First-principles data

Compound & Space group & Functional & Result \\
\hline
YMgNi$_{2}$In$_{4}$ & Amm2, orthorhombic & r²SCAN & colour CIELAB (L*) 79; colour CIELAB (a*) -1; colour CIELAB (b*) 0.00; colour CIELAB (C*) 1 \\
ordered Ba$_{0.5}$Sr$_{0.5}$ClF & P4mm, tetragonal & HSE06 & theoretical least direct gap 6.88 eV; theoretical band gap with spin-orbit coupling 6.84 eV \\
YFe$_{5}$Ga$_{7}$ & Imm2, orthorhombic & r²SCAN & states at the Fermi level 0.42 per eV per atom \\
VSbS$_{4}$ & C2/m, monoclinic & r2SCAN+rVV10 & electron mass (along b) 0.40 m_e; electron mass (at 28° from [101]) 1.6 m_e \\
Pt3AuSb8 & R-3 & r²SCAN & elastic constant (C15) -1.1 GPa \\
Fe$_{2}$NiGaN & P4/mmm, tetragonal & r²SCAN & bulk modulus 179 GPa \\
Ta$_{2}$NbMo & P4/mmm, tetragonal & r²SCAN & field gradient Vzz (Ta) 1.60 ×10²¹ V/m²; field gradient's asymmetry (Ta) 0.00; quadrupole coupling size (Ta) 122 MHz; highest NQR line (Ta) 26.2 MHz; field gradient Vzz (Nb) 0.00 ×10²¹ V/m²; field gradient Vzz (Mo) -0.94 ×10²¹ V/m² \\
CaPb$_{2}$PtO$_{6}$ & Cmmm, orthorhombic & r²SCAN & states at the Fermi level per eV per atom of its element (Ca 3d) 0.008; states at the Fermi level per eV per atom of its element (Pb 6s) 0.023; states at the Fermi level per eV per atom of its element (Pb 6p) 0.001; states at the Fermi level per eV per atom of its element (Pt 5d) 0.80; states at the Fermi level per eV per atom of its element (O 2p) 0.037 \\
Sc$_{3}$Ni$_{2}$In & P4/mmm, tetragonal & r²SCAN & resistivity times mean free path along worst axis 11.9 ×10⁻¹⁶ Ω m² \\
Ni$_{3}$IrGe$_{4}$ & Pm, monoclinic & r²SCAN & nearest neighbours (Ni–Ge) 2.32 Å; nearest neighbours (Ir–Ge) 2.40 Å \\
TlAgHgF$_{6}$ & P4$_{2}$nm, tetragonal & r²SCAN & interband ε2 (3 eV) 0.67; interband ε2 (5 eV) 1.3 \\
Rb4HgP2S8 & P-1 & r2SCAN+rVV10 & energy above hull 0.0 meV/atom; cohesive energy 3.34 eV/atom; density 3.43 g/cm³; formation energy with spin-orbit coupling -0.959 eV/atom \\